Computed values

B2AsSb(11-20) slab (space group P3m1), 5.3 Å thick film
functional: LAK
electron affinity χ: 5.31 eV

SnGe3 (space group P3m1), neutral Ge on the Sn site (site 1 of 2), Sn-rich limit, 32-atom supercell
functional: PET-MAD-S 1.6 (machine-learned potential)
ΔEf: -0.41 eV

Mg2Zn3Te5(010) slab (space group R3m), 8.7 Å thick film
functional: HSE06+D3(BJ)-ATM
theoretical direct gap Eg,dir: 3.108 eV

WTeMoO9 (space group P3m1)
functional: PBEsol
remark: doubtful
mh* (harmonic average over directions): 1.520 m_e

HfSi2(100) slab (space group Fddd), 5.0 Å thick film
functional: PBE
remark: doubtful: it includes the strain energy of another functional's geometry
surface formation energy: 1.82 J/m^2

orthorhombic ZnSiN2(100) slab (space group Pna21), 13.1 Å thick film
functional: PBEsol
electron affinity χ: 3.52 eV

AlGaF6 (space group P4/mmm)
functional: PBEsol
me*: 0.52 m_e

CsTiI3 (space group Pm-3m)
functional: RPBE
remark: doubtful
electronic DOS in a window of about ±0.4 eV centered on the Fermi energy: 0.657 states/eV per atom
spin polarization near the Fermi level: 99.70 %